Computed values

r²SCAN predicts that tetragonal Ti3CrC (P-4m2) has an E_f of -0.41 eV atom⁻¹. r²SCAN gives monoclinic V3BC2 (C2) (spin-restricted) an E_f of -0.68 eV atom⁻¹. r2SCAN+U+rVV10 gives trigonal Ni4O3(OH)2 (P-3m1) an E_f of -1.18 eV atom⁻¹. r2SCAN+rVV10 predicts that In2SiSe5 (C2221) has an E_f of -0.59 eV atom⁻¹. r²SCAN gives hexagonal CuMgOF2 (P63/mmc) an E_f of -2.36 eV atom⁻¹. r²SCAN gives NbCu4 (C2/m) an E_f of 0.05 eV atom⁻¹. GGA-PBEsol gives tetragonal V3W2C3 (I4/mmm) an E_f of -0.34 eV atom⁻¹. When CoTe2 (Pnnm) is measured, the formation enthalpy is -19.5 kcal/mol, or -0.282 eV/atom (measured at 603-723 K, corrected to 298 K with estimated heat capacity change, emf cell). r²SCAN gives pyrite-type CoTe2 an E_f of -0.14 eV atom⁻¹. r²SCAN predicts that D019 ZrNi3 has an E_f of -0.44 eV atom⁻¹. r²SCAN gives hexagonal Ni2NbSi (P63/mmc) an E_f of -0.54 eV atom⁻¹. r²SCAN predicts that Ti2ReCo (Fm-3m) has an E_f of -0.45 eV atom⁻¹. r2SCAN+rVV10 gives La2PNSe4 (Cmme) an E_f of -1.31 eV atom⁻¹. HSE predicts that orthorhombic BiHfTaO6 (Pna21) has an E_f of -2.69 eV atom⁻¹. r²SCAN predicts that trigonal ZnHfRuO6 (P321) has an E_f of -1.93 eV atom⁻¹. r2SCAN+U gives RbTlFeCrVO5(PO4) (C2/m) an E_f of -2.20 eV atom⁻¹. r²SCAN gives orthorhombic MgNb2N4 (Ima2) an E_f of -1.13 eV atom⁻¹. r2SCAN+U predicts that YMnF6 (C2/c) has an E_f of -3.60 eV atom⁻¹. Measurements on SnS (orthorhombic, Pnma) find a formation enthalpy of -101 kJ/mol. r2SCAN+rVV10 gives α-SnS (spin-restricted) an E_f of -0.51 eV atom⁻¹. r²SCAN predicts that monoclinic Nd2PdPb (C2/c) has an E_f of -0.81 eV atom⁻¹. r²SCAN gives tetragonal PdPtZn2 (P4/mmm) an E_f of -0.62 eV atom⁻¹. r2SCAN+rVV10 predicts that orthorhombic Pr2Cd3Sb4 (Cmcm) has an E_f of -0.64 eV atom⁻¹. r²SCAN gives V3Cu2 (I4/mmm) an E_f of 0.00 eV atom⁻¹. r2SCAN+U gives monoclinic Cu2Ni2O5 (C2/m) an E_f of -0.86 eV atom⁻¹. r²SCAN gives orthorhombic TiGaSn (Cmmm) an E_f of -0.26 eV atom⁻¹. r2SCAN+rVV10 predicts that rock-salt ZrO (Fm-3m) has an E_f of -2.52 eV atom⁻¹. r²SCAN gives orthorhombic Co3In (Cmcm) an E_f of 0.20 eV atom⁻¹. r²SCAN gives triclinic CaCoCrWSe6 (P-1) an E_f of -0.83 eV atom⁻¹. r2SCAN+rVV10 predicts that triclinic IrWSe5 (P-1) has an E_f of -0.40 eV atom⁻¹. r2SCAN+U predicts that trigonal Zn3MnO4 (P3m1) has an E_f of -1.77 eV atom⁻¹. r2SCAN+U gives monoclinic La4Cr4O11 (P2/c) an E_f of -3.08 eV atom⁻¹. r²SCAN predicts that monoclinic TiTcO4 (C2/m) has an E_f of -2.49 eV atom⁻¹. revTPSS gives rhombohedral YCo3 (R-3m) an E_f of -0.11 eV atom⁻¹.